{"compound": "CaCo2Ge2", "space_group": "I4/mmm", "system": "(001) surface, no spin", "method": "r²SCAN+rVV10", "surface formation energy [J m⁻²]": 1.40}
{"compound": "tetragonal intermetallic ScIn3", "space_group": "I4/mmm, No. 139", "method": "r²SCAN+rVV10", "crystallographic density Dx [g/cm³]": 7.16, "energy relative to the most stable decomposition products [meV atom⁻¹]": 35, "E_coh [eV/atom]": 3.42, "N(EF) [per eV per atom]": 0.52}
{"compound": "β-Li3PO4", "space_group": "Pmn21, No. 31", "method": "r²SCAN", "magnetic moment per atom [μB per atom]": 0.00}
{"compound": "orthorhombic LaRhGe2 (lanthanum rhodium germanide)", "space_group": "Cmcm, No. 63", "system": "(131) facet", "method": "r²SCAN+rVV10", "surface formation energy [J m⁻²]": 1.28}
{"compound": "orthorhombic intermetallic Sc2Au (010) surface", "space_group": "Pnma, No. 62", "method": "DFT-LDA", "electron work function [eV]": 3.84}
{"compound": "tetragonal LaOs4B4 (lanthanum osmium boride)", "space_group": "P42/n, No. 86", "system": "(110) facet", "method": "r²SCAN+rVV10", "surface formation energy [J m⁻²]": 2.57}
{"compound": "hexagonal ReB2", "space_group": "P63/mmc", "method": "r²SCAN+rVV10", "calculated energy gap [eV]": 0.00}
{"compound": "AlB2-type TaB2", "space_group": "P6/mmm", "method": "r²SCAN+rVV10", "crystallographic density Dx [g/cm³]": 12.34, "energy relative to the most stable decomposition products [meV atom⁻¹]": 60, "E_coh [eV/atom]": 7.63, "N(EF) [per eV per atom]": 0.31, "measured": "density = 12.38 g/cm³, cohesive energy = 502.9 kcal/mol (derived from formation enthalpy at 298 K)"}
{"compound": "Si31Bi", "space_group": "I-43m", "system": "(411) surface", "method": "r²SCAN", "surface formation energy [J m⁻²]": 1.41}
{"compound": "cubic intermetallic LiRhIn2 (111) surface", "space_group": "Fm-3m, No. 225", "method": "r²SCAN", "electron work function [eV]": 3.59}
{"compound": "orthorhombic W2OsB2 (tungsten osmium boride)", "space_group": "Pnnm, No. 58", "method": "r²SCAN+rVV10", "magnetic moment per atom [μB per atom]": 0.00}
{"compound": "La2SnTe", "space_group": "P4/mmm", "method": "r²SCAN+rVV10", "magnetic moment per atom [μB per atom]": 0.00}
{"compound": "β-V2O5", "system": "boron at an interstitial site (B(i))", "method": "the study of a defect in HSE06 (on r²SCAN+rVV10's structures)", "HSE06 ionization energy of the deepest defect level, measured from the nearer band edge [eV]": 0.93}
{"compound": "orthorhombic intermetallic Ca2Ir2Cd (001) surface", "space_group": "Immm, No. 71", "method": "r²SCAN", "electron work function [eV]": 1.94}
{"compound": "beta-Ga2O3", "space_group": "C2/m", "system": "Ni on Ga's site", "method": "r²SCAN, against HSE06's band edges", "depth of the donor charge transition level from the CBM [eV]": 2.58, "acceptor charge transition level referenced to the VBM [eV]": 2.28, "deepest defect level measured from the nearest band edge [eV]": 1.90}
{"compound": "monoclinic intermetallic ScZrAu2", "space_group": "Pm, No. 6", "method": "r²SCAN", "K0 [GPa]": 127}